Computed values

[WO$_2$F$_4$]²⁻/[WO$_2$F$_4$]³⁻ redox couple in water by r2SCAN-D4/SMD//B3LYP-D4 with no outer waters and a literature proton hydration energy (remark: the same calculation in ωB97M-V/SMD missed its lab check; the method's mean absolute error on like measurements is 0.26 V) → standard reduction potential on the SHE scale -2.37 V
InAs, vanadium at the indium position, neutral, 2 unpaired electrons, 1e20 defects/cm³ by r2SCAN + T-matrix and Boltzmann transport (remark: this method missed its lab check; leaves out scattering by the defect's spin or reorientation; the host's gap nearly or wholly closes in this functional) → average defect scattering rate of 0.5 THz phonons from the force-constant difference alone 0.036 ns⁻¹, average defect scattering rate of 1 THz phonons from the force-constant difference alone 1.1 ns⁻¹, average defect scattering rate of 1.5 THz phonons from the force-constant difference alone 14 ns⁻¹, average defect scattering rate of 2 THz phonons from the force-constant difference alone 36 ns⁻¹
a-Si$_2$N$_2$O carrying 1.7 NH$_2$, 3.4 OH and 3.4 NH groups per square nanometre, C atom (bonded to 3 H and Al; one of 3 alike) of intact adsorbed AlMe3, coverage 0.85 per nm² by r2SCAN on r2SCAN+rVV10 geometries (remark: one small patch, and a learned potential made the glass; the surface is metastable, as it has a lower form) → ground-state QTAIM charge of C -0.60 e, Bader charge of C with the core hole (hole charge included) -1.35 e, number of electrons gained by the adsorbate on core-hole formation from Bader analysis, which overestimates the charge transfer 0.09, range of initial-state C 1s core-level shifts among like atoms (max − min) 0.28 eV
5-atom Mn nucleus on a substrate-free MoS$_2$ monolayer with one S vacancy for every 16 top S sites, unreacted with the surface by GGA-PBEsol (remark: the same calculation in r2SCAN+rVV10 missed its lab check; rests on an intact structure that is metastable against reacting with the surface; the flat form isn't level) → ΔE(upright or heaped − flat-lying) -1.32 eV
Ga adatom on free-standing monolayer 2H-MoTe$_2$ by rev-vdW-DF2 (remark: not checked against measurements) → binding energy of the free neutral atom to the sheet (positive if bound) 1.31 eV
bare GaAs(111)B surface in its (2×2) phase, reaction Si2H6(g) → SiH3* + SiH3* (dissociative adsorption) at two atoms of one trimer (bare As and bare As), 1.66 nm² cell by HSE06-D3(BJ)//r2SCAN+rVV10 (remark: not checked against measurements) → ΔE$_{ads}$ before reaction (negative if bound) -0.62 eV, E(product) − E(separated reactants) -0.74 eV
the reaction chd* → cyclo[CH2CHCHCHCHCH]* + H* on Ir(111) precovered with 5.8 CO per nm², 1.03 nm² cell, chd: 1,3-cyclohexadiene by rev-vdW-DF2 (remark: the layer rearranges into a higher form than its reference, and a lower one may exist) → C-H separation at the saddle point for the dissociating bond 1.53 Å, magnitude of the imaginary frequency at the transition state in the rigid-slab approximation 761 1/cm, total net Bader charge of the adsorbed species in the TS geometry 0.00 e, ΔZPE‡ (forward) -0.11 eV
amorphous In-Ga-Zn oxide (In:Ga:Zn = 1:1:4), O atom (bonded to 2 Ga and 1 Zn at 1.83 to 1.95 Å), defect-free, quenched sample 5 by LAK on r2SCAN geometries (remark: such values missed their lab check; a learned potential made the glass; the sign means little, as η is near 1) → C_Q (e²qQ/h) of ¹⁷O -3.55 MHz
wz-GaN:Li,Zr with 12.5% Li and 25% Zr as percentages of all cation sites, stress-free, one quasi-random Ga30Zr12Li6N48 cell, uniform polarization reversal through the layered hexagonal structure by r²SCAN (remark: the same calculation in r2SCAN+rVV10 missed its lab check; real films switch at far lower fields) → forward intrinsic coercive field (maximum-slope estimate from the switching path) 14.1 MV/cm, E$_c$ (intrinsic, max. path slope, backward) 15.8 MV/cm
wurtzite CdSe, $\mathrm{Bi_{Cd}}$ defect by DD-RSH-CAM (remark: a further charge may be stable) → minimum stable charge q$_{min}$ 0.00 e
monoclinic HfO$_2$(001) sandwiched between TiN(111) electrodes, O atom (bonded to 3 Hf at 2.05 to 2.11 Å; 2.5 Å from the defect's centre; 3.3 Å into the monoclinic HfO2(001) from the electrode's outer plane) at interstitial O (0.9 Å outside the electrode's outer plane) in a stack by r2SCAN ΔSCF (remark: atoms' shifts narrowly missed their lab check; one small model of the interface; the shift's zero is unsure by a few tenths of an eV) → O 1s BE shift (zero at the mean line of defect-free monoclinic HfO$_2$(001), 3–5.5 Å from the metal) -0.21 eV
amorphous Ga-Zn-O with Ga:Zn = 2:1, Ga atom (bonded to 4 O; 2.37 Å from the defect) at interstitial H (charge +1; as a hydroxyl; nearest metals Ga at 2.4 Å, Zn at 2.5 Å, Ga at 2.5 Å, Ga at 2.6 Å and Zn at 3.3 Å) by r²SCAN (remark: such values missed their lab check; a learned potential made the glass) → ⁷¹Ga quadrupolar coupling constant C_Q 18.0 MHz, quadrupolar asymmetry 0.79
bare Mo(110), C atom (in C10H9Ni; bonded to H and 2 C, and to 3 Mo of the surface) of reacted NiCp2 (split into C10H9Ni (on Mo) and H (on Mo)), coverage 0.89 per nm² by PBEsol ΔSCF on r2SCAN+rVV10 geometries (remark: its lab check passed, but had no case like this; other products may be lower) → BE(C 1s) relative to the Fermi edge with single-line experimental calibration 284.64 eV
Cl-for-O substitution in amorphous In-Ga oxide with 1 In to every 1 Ga, at an O site originally bonded to Ga at 1.83 Å, In at 2.09 Å, In at 2.10 Å by r²SCAN (remark: a learned potential made the glass; not checked against measurements; one site in one model; includes a lasting rearrangement of the glass) → energy of the oxygen vacancy filling reaction with half a molecule of Cl$_2$ (defect charge 0 unfilled and +1 filled, Fermi level at the conduction band minimum, negative if favoured) -2.90 eV, energy of the oxygen vacancy filling reaction with half a molecule of Cl$_2$ (defect charge +2 unfilled and +1 filled, Fermi level at the conduction band minimum, negative if favoured) -1.87 eV
bare Rh(111), band of the Al-Cl stretch of Cl bonded to Al (one mode per cell) at the reacting site after the step AlCl3 → AlCl2* + Cl*, 1.0 nm² cell by r2SCAN+rVV10 (remark: such values missed their lab check in r2SCAN+rVV10; the product may have lower forms) → vibrational frequency in the harmonic approximation 553 1/cm
bare NiSi (010) substrate (Pnma axes, b < a, c), Zn atom (bonded to 2 C, and to 2 Ni and Si of the surface) of intact adsorbed ZnEt2, coverage 0.44 per nm² by RPBE ΔSCF on r2SCAN+rVV10 geometries (remark: not checked against measurements; the thin slab distorts; the surface is metastable, as it has a lower form; at best metastable, as a reacted form is lower) → work-function-corrected Zn 2p3/2 core-level shift relative to Zn bonded to 2 C in gaseous ZnEt2 (adsorbate-free surface Φ added) -2.35 eV